First-principles data

Crystal, Space group, Method, Enthalpy of mixing ΔH_mix from the P3m1 end members InGa₃Te₂S₂ and InAl₃Te₂S₂ [meV atom⁻¹]
In2Al5GaTe4S4, Cm, rVV10, 2.582